barium gallium silicide BaGa₂Si₂ (Cmcm, No. 63), (100) slab, slab thickness = 6.4 Å
functional: LDA
average DOS within approximately ±0.2 eV of the Fermi level: 0.520 states/eV per atom

NiCs₂BrCl₅ (I4mm, No. 107), I-for-Cl substitution (ICl) (site 1 of 2), doped with 20% iodine
functional: LAK
remark: doubtful
R at 589 nm: 11.68 %
refractive index at 589 nm: 1.573
imaginary part of the refractive index at 589 nm: 0.710